bare W(110), O atom (bonded to C, and to 2 W of the surface) of intact adsorbed MeCHO, coverage 0.88 per nm² by PBEsol ΔSCF on r2SCAN+rVV10 geometries (remark: its lab check passed, but had no case like this) → Fermi-referenced O 1s XPS binding energy calibrated to a single measured peak 531.68 eV
substitutional P on the Mo site in freestanding 2H-MoTe2 monolayer by HSE (remark: not checked against measurements) → formation energy when neutral (from black P and bcc Mo) 3.41 eV
β-Si3N4(0001) with 6.0 NH2 and 6.0 NH per nm², band of the N-H stretch of hydrogen-bonded NH bonded to two Si (mixed with the N-H stretch of weakly hydrogen-bonded NH bonded to two Si; one mode per cell) at the reacting site after the step Mo(CO)6 → Mo(CO)5* + CO, 1.5 nm² cell by GGA-PBEsol (remark: not checked against measurements; the product may have lower forms) → IR intensity per cell with the field normal to the surface 18 km/mol
gaseous GeMe2Br2, name: dibromodimethylgermane by ωB97M-V//ωB97X-D3(BJ) (remark: not checked against measurements) → ionization energy without geometry relaxation 10.18 eV, adiabatic ionization energy 9.52 eV, electron affinity E(optimized neutral) − E(optimized anion) 0.94 eV, vertical detachment energy (VDE) of the anion 2.71 eV
Hf0.5Zr0.5O2 with the tetragonal P42/nmc structure, +1% biaxial strain relative to the polar phase's (111) plane, lowest-energy orientation for this phase, one Hf16Zr16O64 SQS cell by r²SCAN (remark: not checked against measurements) → one third of the trace of the optical dielectric tensor 4.89
aqueous oxidation of the Si-P bond of SiH2(OH)-PH2 (a cluster model of phosphorus-doped silicon) by HO2⁻, 3 additional explicit water molecules, 1 M etchant, stepwise oxidation by DLPNO-CCSD(T)/CBS//B3LYP-D4 plus ωB97M-V/SMD solvation (remark: this method missed its lab check) → free energy of the pre-reaction complex with respect to the isolated reactants at 25 °C -16.6 kJ mol⁻¹, first transition-state free energy referenced to the reactants at infinite separation (silicon–oxygen bond formation, 25 °C) 23.5 kJ mol⁻¹, ΔGIM relative to the sum of the isolated reactants (adduct intermediate, T = 25 °C) -4.2 kJ mol⁻¹, G(TS2) − G(separated reactants) at 25 °C (TS2: P–O formation, Si–P and O–O cleavage, H transfer) 15.5 kJ mol⁻¹, Gibbs free energy change from the separated reactants to the product complex at 25 °C -422.0 kJ mol⁻¹
the reaction Si2H6* → 2 SiH3* on Rh(111) precovered with 9.9 Si per nm², 1.01 nm² cell by rev-vdW-DF2 (remark: not checked against measurements) → energy change of the surface reaction, each species adsorbed on its own -1.31 eV
SiH2N(C(CH3)(NCH3))(CH3)/δ-Ni2Si(100) (Ni-terminated, cell axes b < a < c) by rev-vdW-DF2 (remark: this method missed its lab check) → formation energy referenced to gas-phase CH4, NH3, SiH4 and H2 1.37 eV
bare cubic TaN(100), distorted, Si atom (bonded to N of the surface) of reacted SiCl4 (split into Si (on N) and 4 × Cl (on Ta)), coverage 0.65 per nm² by PBEsol ΔSCF on r2SCAN+rVV10 geometries (remark: not checked against measurements; the thin slab distorts; the surface is metastable, as it has a lower form; the slab is probably too thin, so it may be 0.4 eV off; other products may be lower) → ΔBE(Si 2p3/2) vs. Si bonded to 4 Cl in gas-phase SiCl4, after adding the work function Φ of the adsorbate-free surface -5.24 eV
zinc-blende AlAs (space group F-43m), N on As's site, neutral, 1e20 defects/cm³ by PBEsol (partly with r2SCAN force constants) + T-matrix and Boltzmann transport (remark: the same calculation in r2SCAN missed its lab check) → lattice thermal conductivity (T = 300 K, boundary mean free path Λb = 20 nm) 5.87 W/(m·K), lattice thermal conductivity (T = 300 K, boundary mean free path Λb = 100 nm) 12.2 W/(m·K), lattice thermal conductivity (T = 300 K, boundary mean free path Λb = 1000 nm) 24.7 W/(m·K)
CH2OH adsorbed on Si/Ti-terminated C54-TiSi2(131) (axes a < b < c) by RPBE//rev-vdW-DF2 (remark: the same calculation in rev-vdW-DF2 missed its lab check) → formation energy relative to CH4(g), H2O(g) and H2(g) 1.20 eV
low-density a-InGaZnO4 model with ρ = 5.53 g·cm⁻³, Zn atom (bonded to 4 O; 3.84 Å from the defect) at an O vacancy (charge +2; the missing O was bonded to 2 In and 1 Ga; nearest metals In at 2.1 Å, In at 2.5 Å, Ga at 2.6 Å, Ga at 3.2 Å and Zn at 3.6 Å) by HSE06 on r2SCAN geometries (remark: such values missed their lab check; a learned potential made the glass; includes a lasting rearrangement of the glass; the sign means little, as η is near 1) → ⁶⁷Zn quadrupole coupling constant (C_Q) 17.8 MHz
Si dangling bond bonded to two Si atoms and one O atom near the SiO2/strained Si0.75Ge0.25(001) interface, Si0.75Ge0.25 at the in-plane lattice constant of Si, 0.7 Å into the Si0.75Ge0.25 from interface 2, total charge 0, reaction: Si-H + HF → Si-F + H2 by r²SCAN (remark: one path at one site in one model; an end point may not be fully relaxed; not checked against measurements) → IS energy vs. isolated neutral passivated site + HF(g) 0.00 eV, energy of the transition state with respect to a lone neutral passivated site and a free HF molecule 1.23 eV, ΔE(∞), reactants and products each at infinite separation -1.13 eV
the reaction Ni(iPr-amd)2* → Ni(CH3CH(CH3)NC(CH2)NCH(CH3)CH3)(iPr-amd)* + H* on Si-terminated NiSi2(111), iPr-amd: N,N'-diisopropylacetamidinate by harmonic transition-state theory on RPBE//rev-vdW-DF2 → log10 of the rate constant of the forward reaction in s⁻¹ at 200 °C -7.9, log10 of the rate constant of the forward reaction in s⁻¹ at 300 °C -4.3, log10 of the rate constant of the forward reaction in s⁻¹ at 400 °C -1.7, log10(k_rev/s⁻¹) at 300 °C, per site at unit coverages -4.1, log10 γ at 300 °C, γ = reaction probability per gas-surface collision -25.7
wurtzite AlN with B on 16.7% of the cation sites, (0001) film at -1% biaxial strain, one quasi-random Al40B8N48 cell, single domain by GGA-PBEsol (remark: not checked against measurements) → piezoelectric constant e31 -0.61 C/m2, piezoelectric constant e15 -0.32 C/m2, clamped-film piezoelectric coefficient e31,f -0.92 C/m2
Yb-substituted polar orthorhombic HfO2 with Yb on 6.25% of cation sites and 1.56% of the O sites vacant to compensate it, σ = 0, Hf30Yb2O63 SQS (one configuration), lowest path found for P reversal of 32 f.u., no constraint on the path by r²SCAN (remark: not checked against measurements) → polarization switching barrier 57.4 meV per formula unit
clean m-ZrO2(-111), surface O atom (bonded to 3 Zr, and to Si of the adsorbate; 0.2 Å below the adsorbate-free surface's top heavy atom) beside reacted Si2Cl6 (split into Cl4Si2 (on O and Zr) and 2 × Cl (on Zr)), adsorption density 0.75 nm⁻² by PBEsol ΔSCF on r2SCAN+rVV10 geometries (remark: its lab check passed, but had no case like this; other products may be lower) → O 1s binding energy (referenced to the vacuum level of the adsorbate-free surface, calibrated to one measured line) 537.10 eV, XPS chemical shift of O 1s from the substrate component 1.76 eV
isolated system of one neutral krypton atom and one neutral indium atom, lowest state identified, negative values mean the indium end is negative by scalar-relativistic r2SCAN → electric dipole moment μ(r = 3.5 Å) -0.59 D
a-GaZnO (Ga:Zn = 2:1), O atom (bonded to 2 Ga and 2 Zn; 3.77 Å from the defect) at interstitial H (charge +1; as a hydroxyl; nearest metals Ga at 2.4 Å, Zn at 2.5 Å, Zn at 2.5 Å, Ga at 2.7 Å and Ga at 2.8 Å) by HSE06 on r2SCAN geometries (remark: such values missed their lab check; a learned potential made the glass; the sign means little, as η is near 1) → electric quadrupole coupling constant C_Q of the O-17 nucleus -2.50 MHz
IrSi (space group Pnma), interstitial Si by PBEsol + transition-state theory with r2SCAN vibrations (remark: the same calculation in r2SCAN missed its lab check on diffusion in compounds; the perfect crystal would probably distort at 0 K; the crystal distorts easily, so it may depend on the cell) → log10 Dd ∥ b (defect diffusivity in cm²/s, T = 300 °C) -7.2
HfZrO4 (space group Pc), vacancy of O, polar orthorhombic phase, Hf and Zr in alternate (001) planes, charge -1, spin 1/2, on the O site with 2 Hf and 2 Zr at a mean 2.19 Å, about C1 symmetry, nucleus: Zr with 6 O at 2.10 to 2.26 Å, 3.33 Å from the atom with the most spin by r2SCAN on HSE06 geometries (remark: hardly checked against measurements for such a metal; much of the isotropic part may be the PAW potential's error; the isotropic part is numerically unsure by about 3 MHz; the orbital term is left out, and may be large; the isotropic part lacks core polarization; in a test radical the isotropic part was over 25% off the all-electron value) → a_iso(⁹¹Zr) 22.3 MHz
bare Cu(111), reaction [CHO2]* + Hf(NMe2)4 → NMe2* + [CHO2]Hf(NMe2)3* (Hf(NMe2)4 = tetrakis(dimethylamido)hafnium) at a full inhibitor layer of HCOOH (bound by HCOOH → CHO2* + ½ H2; 6.7 per nm²), 1.48 nm² cell by optB88-vdW//r2SCAN+rVV10 (remark: not checked against measurements; other bonds change too) → final-state energy with products adsorbed, relative to reactants at infinite separation -1.86 eV
second transition state (TS2) in the mechanism by which H3PO4 cleaves the In–Sb bond of In(OH)2(H2O)-SbH2 (a cluster representing InSb) in water, 3 further explicit waters, etchant at 1 mol/L, a path on which the metal first binds the new group; at this point: 2 H transfers by ωB97M-V/SMD//B3LYP-D4 → In–Sb(leaving group) Wiberg bond index 0.80, IAO atomic charge at the In centre 1.34 e, IAO-derived partial atomic charge on the Sb being displaced 0.42 e
clean cobalt (0001) surface, pentakis(dimethylamido)tantalum adsorbed, simulation cell cross-section 0.84 nm² by transition-state theory on rev-vdW-DF2//r2SCAN+rVV10 (remark: this method missed its lab check on desorption; crowded by its periodic images) → Arrhenius desorption activation energy of the intact molecule at 250 °C 1.16 eV, log10 of the molecular desorption rate constant in s⁻¹ at 150 °C 4.7, log10 of the molecular desorption rate constant in s⁻¹ at 250 °C 7.4, log10 of the molecular desorption rate constant in s⁻¹ at 350 °C 9.2, log10 of the molecular desorption rate constant in s⁻¹ at 450 °C 10.4
isolated system of one neutral arsenic atom and one neutral indium atom, lowest electronic state found, relative to the separated-atom limit by scalar-relativistic ωB97M-V (remark: not checked against measurements) → interatomic potential energy U(r) at r = 0.7 Å 779.5 eV, interatomic potential energy U(r) at r = 0.8 Å 479.8 eV, interatomic potential energy U(r) at r = 0.9 Å 293.3 eV, interatomic potential energy U(r) at r = 1 Å 179.5 eV, interatomic potential energy U(r) at r = 1.1 Å 111.5 eV, interatomic potential energy U(r) at r = 1.2 Å 70.56 eV
a parallel bilayer of PtSe2 on ZrS2 with its upper layer shifted 7/12 of the cell's long diagonal from AbC CaB stacking, sites lettered from the bottom, anions in capitals, strained to a common lattice, AbC AbC is at 1/3 by r2SCAN+rVV10 (remark: not checked against measurements) → stacking energy relative to AbC AbC 22.02 meV per unit cell, van der Waals gap (distance between facing atomic planes) 3.173 Å, electrostatic potential of the top vacuum region relative to the bottom one 61.7 mV
alpha-bismuth telluride, Cu_{i}, μi = μi(pure element) for every species by rev-vdW-DF2 with HSE06 band edges (remark: a lower state may be missing; not checked against measurements) → midgap formation energy 0.47 eV, stable charge state q at midgap EF 1 e
α-As2Te3 (space group C2/m), interstitial H by HSE (remark: a lower state may be missing; spin-orbit coupling matters here, and is left out; this method missed its lab check) → (+/-) level relative to the valence band maximum 0.49 eV, (+/-) level's depth below the conduction band minimum 0.27 eV
the gas-phase dissociative electron attachment e⁻ + Si(OMe)3(OPh) → Si(OMe)2(OPh) + OCH3⁻ by ωB97M-V//ωB97X-D3(BJ) (remark: not checked against measurements) → reaction threshold energy from thermochemistry at 0 K 3.90 eV
gaseous WF5(OH)⁺, doublet, cation of: pentafluoro(hydroxo)tungsten by ωB97X-D3(BJ) → maximum Hirshfeld spin population on a single F atom 0.02, Hirshfeld spin on the coordinated OH group 0.96
CaAuBi (space group F-43m), r2SCAN structure by HSE (remark: without dispersion, so weakly bound layers or chains may lie too far apart; its Fermi surface is small, so slight doping could change this greatly) → average Fermi velocity 4.78 ×10⁵ m/s
isolated phosphorus adatom on an unsupported 2H-WS2 monolayer by dielectric-dependent range-separated hybrid r2SCAN (remark: the same atoms are lower as another defect; such values missed their lab check) → (+/0) level relative to the valence band maximum 0.74 eV, (+/0) level's depth below the conduction band minimum 2.19 eV, position of the +1/0 defect transition level relative to E_vac -5.69 eV, (0/-) level relative to the valence band maximum 2.31 eV, (0/-) level's depth below the conduction band minimum 0.62 eV, position of the 0/-1 defect transition level relative to E_vac -4.12 eV